Formula & Space group & Method & Result \\
\hline
orthorhombic Ca3Pd4Ge4 & No. 71 & DFT-r2SCAN & Im ε_inter at ħω = 3 eV 6.5; Im ε_inter at ħω = 5 eV 6.2 \\
Bi2CoO3(SO4) & Pbcm & r2SCAN+U+rVV10 shifted to the HSE06 gap & direct-transition absorption onset at α = 1 × 10⁴ cm⁻¹ 4.24 eV; calculated absorption edge offset above Eg 0.32 eV; direct-transition absorption onset at α = 10 × 10⁴ cm⁻¹ 5.02 eV; direct contribution to the absorption coefficient at 589 nm 0.00 per μm; ideal solar cell efficiency η (thickness L = 0.5 μm, direct absorption) 0.0 % \\